Computed values

| formula | case | theory | remark | result |
|---|---|---|---|---|
| InGaZnO4 with an amorphous structure | O atom (bonded to 1 In and 2 Ga; 3.02 Å from the defect) (the higher in coupling of 2 such) at interstitial H (charge +1; as a hydroxyl; nearest metals Ga at 2.5 Å, Ga at 2.6 Å, In at 2.6 Å, Ga at 2.9 Å and Zn at 3.1 Å) | r2SCAN | such values missed their lab check; a learned potential made the glass | C_Q (e²qQ/h) of ¹⁷O 4.66 MHz; quadrupole asymmetry parameter η 0.50 |
| Ga-Zn-O in the amorphous phase (Ga:Zn at. ratio 1:1) | O atom (bonded to 2 Ga and 1 Zn; 3.51 Å from the defect) at an O vacancy holding two H (charge +2; as one H on metal and a hydroxyl; the missing O was bonded to 2 Ga and 1 Zn; nearest metals Ga at 1.7 Å, Ga at 2.1 Å, Zn at 2.2 Å, Zn at 3.3 Å and Zn at 3.5 Å) | r2SCAN | such values missed their lab check; a learned potential made the glass | C_Q (e²qQ/h) of ¹⁷O 5.12 MHz; quadrupole asymmetry parameter η 0.64 |
| amorphous In-Ga-Zn oxide (In:Ga:Zn = 2:3:1) | O atom (neighbours Ga at 1.95 Å (which has 4 O), In at 2.22 Å (5 O), In at 2.25 Å (6 O), In at 2.47 Å (5 O); 3.87 Å from the defect) at interstitial H (charge -1; as H on metal; nearest metals Ga at 1.5 Å, Ga at 1.9 Å, Ga at 3.1 Å, Ga at 3.6 Å and In at 3.8 Å) | LAK on r2SCAN geometries | such values missed their lab check; a learned potential made the glass; usually not the lowest form at this charge; includes a lasting rearrangement of the glass | C_Q (e²qQ/h) of ¹⁷O 2.41 MHz; quadrupole asymmetry parameter η 0.41 |
| amorphous indium gallium zinc oxide with an atomic ratio of In:Ga:Zn = 2:1:1 | O atom (bonded to 3 In and 1 Zn at 2.04 to 2.40 Å), melt-quench model no. 7, without defects | LAK on r2SCAN geometries | such values missed their lab check; a learned potential made the glass | C_Q (e²qQ/h) of ¹⁷O 2.34 MHz |
| amorphous indium gallium zinc oxide with an atomic ratio of In:Ga:Zn = 5:1:6 | O atom (bonded to 2 In and 2 Zn; 2.66 Å from the defect) at an O vacancy holding two H (charge 0; as two H on metals; the missing O was bonded to 1 In and 3 Zn; nearest metals Zn at 1.9 Å, Zn at 1.9 Å, In at 2.1 Å, Zn at 2.2 Å and In at 3.6 Å) | r2SCAN | such values missed their lab check; a learned potential made the glass | C_Q (e²qQ/h) of ¹⁷O 1.40 MHz; quadrupole asymmetry parameter η 0.12 |
| amorphous In-Zn oxide (In:Zn = 1:1) | O atom (bonded to 2 In and 2 Zn; 2.70 Å from the defect) (the lower in coupling of 2 such) at an O vacancy holding one H (charge -1; as H on metal; the missing O was bonded to 3 In and 1 Zn; nearest metals In at 1.7 Å, In at 2.3 Å, In at 2.5 Å, In at 2.5 Å and Zn at 3.5 Å) | LAK on r2SCAN geometries | such values missed their lab check; a learned potential made the glass; it may ionize in a larger cell; metals trap two of the electrons, and in HSE06 such forms are almost never as stable as charge +1 | C_Q (e²qQ/h) of ¹⁷O -1.92 MHz |
| amorphous indium gallium zinc oxide with an atomic ratio of In:Ga:Zn = 10:1:1 | O atom (bonded to 3 In; to 4 In without the defect; 3.20 Å from the defect) at an O vacancy (charge +2; the missing O was bonded to 2 In and 1 Ga; nearest metals In at 2.0 Å, In at 2.2 Å, Ga at 2.3 Å, In at 3.6 Å and Zn at 3.8 Å) | LAK on r2SCAN geometries | such values missed their lab check; a learned potential made the glass; includes a lasting rearrangement of the glass | C_Q (e²qQ/h) of ¹⁷O 4.31 MHz |
| amorphous indium gallium zinc oxide with an atomic ratio of In:Ga:Zn = 3:1:2 | O atom (bonded to 1 In and 2 Zn; 3.09 Å from the defect) at an O vacancy holding two H (charge +2; as one H on metal and a hydroxyl; the missing O was bonded to 2 In and 1 Ga; nearest metals In at 2.1 Å, In at 2.4 Å, Ga at 2.4 Å, Ga at 3.2 Å and Zn at 3.5 Å) | HSE06 on r2SCAN geometries | such values missed their lab check; a learned potential made the glass | C_Q (e²qQ/h) of ¹⁷O 3.17 MHz |
| amorphous indium gallium zinc oxide with an atomic ratio of In:Ga:Zn = 5:1:3 | O atom (bonded to 3 In and 1 Zn; 2.57 Å from the defect) at an O vacancy (charge +2; the missing O was bonded to 3 In and 1 Ga; nearest metals In at 2.3 Å, In at 2.3 Å, Ga at 2.5 Å, In at 2.6 Å and In at 3.4 Å) | HSE06 on r2SCAN geometries | such values missed their lab check; a learned potential made the glass | C_Q (e²qQ/h) of ¹⁷O 4.40 MHz |
| Ga2O3 with an amorphous structure | O atom (bonded to 3 Ga; 2.66 Å from the defect) at interstitial H (charge -1; as H on metal; nearest metals Ga at 1.5 Å, Ga at 2.9 Å, Ga at 2.9 Å, Ga at 3.0 Å and Ga at 3.0 Å) | r2SCAN | such values missed their lab check; a learned potential made the glass; usually not the lowest form at this charge; includes a lasting rearrangement of the glass | C_Q (e²qQ/h) of ¹⁷O -5.17 MHz; quadrupole asymmetry parameter η 0.76 |
| In-Ga-O in the amorphous phase (In:Ga at. ratio 1:1) | O atom (bonded to 1 In and 2 Ga; 3.02 Å from the defect) at an O vacancy holding one H (charge +1; as H on metal; the missing O was bonded to 1 In and 2 Ga; nearest metals Ga at 1.8 Å, In at 2.0 Å, Ga at 2.7 Å, Ga at 3.0 Å and In at 3.2 Å) | r2SCAN | such values missed their lab check; a learned potential made the glass; the sign means little, as η is near 1 | C_Q (e²qQ/h) of ¹⁷O 3.59 MHz; quadrupole asymmetry parameter η 0.92 |
| amorphous indium gallium zinc oxide with an atomic ratio of In:Ga:Zn = 1:3:6 | O atom (bonded to 1 Ga and 2 Zn; 2.47 Å from the defect) at an O vacancy holding two H (charge 0; as two H on metals; the missing O was bonded to 1 In, 1 Ga and 2 Zn; nearest metals Ga at 1.8 Å, Zn at 1.8 Å, Zn at 2.5 Å, In at 2.9 Å and Zn at 3.5 Å) | HSE06 on r2SCAN geometries | such values missed their lab check; a learned potential made the glass; includes a lasting rearrangement of the glass | C_Q (e²qQ/h) of ¹⁷O 5.75 MHz |
| amorphous indium gallium zinc oxide with an atomic ratio of In:Ga:Zn = 4:2:3 | O atom (bonded to 4 In at 2.11 to 2.29 Å), melt-quench model no. 5, without defects | LAK on r2SCAN geometries | such values missed their lab check; a learned potential made the glass | C_Q (e²qQ/h) of ¹⁷O -2.03 MHz |
| amorphous indium gallium zinc oxide with an atomic ratio of In:Ga:Zn = 1:2:1 | O atom (bonded to 2 Ga and 1 Zn; 3.67 Å from the defect) at an O vacancy holding one H (charge -1; as H on metal; the missing O was bonded to 1 In, 2 Ga and 1 Zn; nearest metals Ga at 1.8 Å, In at 2.0 Å, In at 2.2 Å, Zn at 2.5 Å and In at 3.2 Å) | LAK on r2SCAN geometries | such values missed their lab check; a learned potential made the glass; the structure isn't a minimum in HSE06; metals trap two of the electrons, and in HSE06 such forms are almost never as stable as charge +1 | C_Q (e²qQ/h) of ¹⁷O 4.44 MHz |
| amorphous In-Ga-Zn oxide (In:Ga:Zn = 2:1:2) | O atom (bonded to 2 In, 1 Ga and 1 Zn; to 3 In and 1 Ga without the defect; 3.30 Å from the defect) at an O vacancy holding one H (charge -1; as H on metal; the missing O was bonded to 1 In, 1 Ga and 2 Zn; nearest metals Ga at 1.5 Å, In at 1.9 Å, Zn at 2.2 Å, In at 3.0 Å and In at 3.6 Å) | LAK on r2SCAN geometries | such values missed their lab check; a learned potential made the glass; metals trap two of the electrons, and in HSE06 such forms are almost never as stable as charge +1 | C_Q (e²qQ/h) of ¹⁷O 3.65 MHz |
| In-Ga-O in the amorphous phase (In:Ga at. ratio 1:2) | O atom (bonded to 2 In and 2 Ga at 1.91 to 2.28 Å), melt-quench model no. 2, without defects | LAK on r2SCAN geometries | such values missed their lab check; a learned potential made the glass | C_Q (e²qQ/h) of ¹⁷O 2.12 MHz |